Calculated properties

Crystal	Symmetry	System	Functional	Result
GdIr	P63/mmc	-	HSE06	density of states within about 0.2 eV of the Fermi level 0.335 states/eV per atom; spin polarisation near the Fermi level 29.84 %; largest spin moment on one atom 7.069 μB
GaGe2Sb	#122	-	r²SCAN+SOC	density of states within about 0.2 eV of the Fermi level 0.011 states/eV per atom
intermetallic CaScGa	#129	-	LDA (VWN)	density of states within about 0.2 eV of the Fermi level 0.724 states/eV per atom
intermetallic LaAuGa2	#166	(0001)-plane biaxial strain: +3%	r²SCAN+SOC	density of states within about 0.2 eV of the Fermi level 0.403 states/eV per atom; mean Fermi velocity 5.849 10⁵ m/s; energy relative to the unstrained cell 19.50 meV/atom; mean in-plane stress, positive in tension 4.680 GPa
intermetallic La2CoSn	#160	(11-20)-plane biaxial strain: +0.8%	PBEsol	density of states within about 0.2 eV of the Fermi level 0.910 states/eV per atom; mean Fermi velocity 2.423 10⁵ m/s; energy relative to the unstrained cell 0.650 meV/atom; mean in-plane stress, positive in tension 0.534 GPa
Ba2InAl3	Cm	-	HSE06	density of states within about 0.2 eV of the Fermi level 0.085 states/eV per atom
Y2Ni2Te	P-6m2	-1% biaxial strain in the (0001) plane	AM05	density of states within about 0.2 eV of the Fermi level 1.171 states/eV per atom
zirconium palladium antimonide Zr2PdSb3	#115	-	r²SCAN+SOC	density of states within about 0.2 eV of the Fermi level 0.460 states/eV per atom
Sn2Si7C	R3m	+1.5% biaxial strain in the (0001) plane, other dimensions held	PBEsol	density of states within about 0.2 eV of the Fermi level 0.112 states/eV per atom; energy relative to the unstrained cell 5.472 meV/atom; mean in-plane stress, positive in tension 2.772 GPa
LaAu2Zn2B	P4/mmm	-	LAK	density of states within about 0.2 eV of the Fermi level 0.604 states/eV per atom
ordered Si2.5Ge1.5C	#160	at 4 GPa	HSE12s	density of states within about 0.2 eV of the Fermi level 0.092 states/eV per atom
CaZnGe	P63/mmc	-	PBEsol	density of states within about 0.2 eV of the Fermi level 0.206 states/eV per atom; Drude plasma energy (mean over directions) 1.746 eV; Drude plasma energy (in the basal plane) 2.005 eV; Drude plasma energy (along c) 1.052 eV; resistivity times mean free path, ρλ (mean over directions) 80.64 10⁻¹⁶ Ω m²; resistivity times mean free path, ρλ (in the basal plane) 71.76 10⁻¹⁶ Ω m²
yttrium cobalt copper carbide Y2CoCuC	#123	keeping the Y2CoPdC lattice	PBEsol	density of states within about 0.2 eV of the Fermi level 0.395 states/eV per atom; largest spin moment on one atom 0.000 μB; Drude plasma energy (mean over directions) 4.021 eV; Drude plasma energy (in the basal plane) 3.542 eV; Drude plasma energy (along c) 4.838 eV; resistivity times mean free path, ρλ (mean over directions) 15.44 10⁻¹⁶ Ω m²
SrAuCuSi2	I-4m2	-	MS2	density of states within about 0.2 eV of the Fermi level 0.305 states/eV per atom
barium gold magnesium silicide BaAuMg2Si	#107	-	WC	density of states within about 0.2 eV of the Fermi level 0.402 states/eV per atom
ordered Zr0.5Ti0.5Te2	#12	-	LDA	density of states within about 0.2 eV of the Fermi level 0.384 states/eV per atom
CdZnCuMgSe4	#82	at 6 GPa	PBEsol	density of states within about 0.2 eV of the Fermi level 0.552 states/eV per atom
intermetallic Ta2AuAl	#139	-	SCAN	density of states within about 0.2 eV of the Fermi level 0.538 states/eV per atom; mean Fermi velocity 4.776 10⁵ m/s
intermetallic WPdNi	#63	-	LDA (VWN)	density of states within about 0.2 eV of the Fermi level 0.671 states/eV per atom
calcium zinc silicide CaZnSi	#194	-	LDA	density of states within about 0.2 eV of the Fermi level 0.201 states/eV per atom
ordered Sn1.5Si1.5Pb	#38	at 1 GPa	LDA	density of states within about 0.2 eV of the Fermi level 0.134 states/eV per atom
intermetallic Mo6RhAg	#200	-	HSE06	density of states within about 0.2 eV of the Fermi level 0.759 states/eV per atom
Ge2Sn	#119	-	r2SCAN	density of states within about 0.2 eV of the Fermi level 0.030 states/eV per atom
gold tin antimonide Au4SnSb	#123	-	r²SCAN+SOC	density of states within about 0.2 eV of the Fermi level 0.296 states/eV per atom